First-principles data

Q: What does rev-vdW-DF2 give for CH₃ on Si-terminated tetragonal MoSi₂(112) with 19.4 preadsorbed Mo atoms per nm² (1.24 nm² cell) (remark: the surface itself rearranges; the layer rearranges into a lower form than its reference)?
A: The shortest bond from adsorbate C to surface Mo is 2.22 Å, the shortest bond from adsorbate H to surface Mo is 2.15 Å and the longest C-H bond length within the adsorbate is 1.13 Å.

Q: What does rev-vdW-DF2 give for CH₂OH* on O-precovered Mo(110), 8.0 O nm⁻² (1.12 nm² cell)?
A: The shortest bond from adsorbate C to surface Mo is 2.29 Å, the shortest bond from adsorbate O to surface Mo is 2.27 Å, the longest C-H bond length within the adsorbate is 1.11 Å, the C-O bond length within the adsorbate is 1.47 Å and the O-H bond length within the adsorbate is 0.97 Å.